r2SCAN meta-GGA predicts that Zn$_2$SnSiO$_6$ in R3 has an electron effective mass m* of 0.28 m₀.
r2SCAN meta-GGA gives Sr$_3$Hf$_2$SnO$_9$ in P4/mmm an electron effective mass m* of 0.44 m₀.
vdW-DF2 predicts that AlIn$_2$GaO$_6$ in R3 has an electron effective mass m* of 0.22 m₀.
WC predicts that ordered Ga$_{1.5}$Al$_{0.5}$O$_3$ in Cm has an electron effective mass m* of 0.26 m₀.